Calculated properties

At the HSE06 (partly with r2SCAN force constants) + T-matrix and Boltzmann transport level, a Mg substitutional on Si in beta-silicon nitride (defects of charge -2 at 1×10²⁰ cm⁻³, no scattering by free electrons or holes, mean over crystal directions) (remark: the same calculation in r2SCAN missed its lab check on dopants that give free carriers; the defect's scattering is probably a little low; this method makes the pure crystal's conductivity far too high) shows an additional thermal resistivity at 300 K of 4.5 m K/kW.